Calculations on one Br atom on free-standing graphene with a four-atom hole (one C and its three neighbours) whose 6 rim atoms each carry one H (in the landing configuration) with rev-vdW-DF2 on r2SCAN+rVV10 geometries yield a net spin moment of 1 μ_B.
Calculations on a Fe_{Ti} center in rutile TiO2 (spin-polarized, total moment 4 μB at charge state 0 and 5 μB at charge state -1) with r2SCAN + one-dimensional multiphonon theory with HSE06 coupling (remark: the carrier changes its orbital on the way; depends on the cell's size; the host also self-traps holes; from an extrapolated curve; other routes probably dominate; such values missed their lab check badly, and real capture can be far faster) yield a hole trapping cross-section at room temperature, direct multiphonon mechanism, trap charge -1 before capture of 8e-18 cm².